Computed values

## Y₆Si₂PTe₃ (C2/m), neutral Te vacancy (site 1 of 2), 36-atom cell, from the pure elements
PET-OMat-S (machine-learned potential) results
E_f: 3.6 eV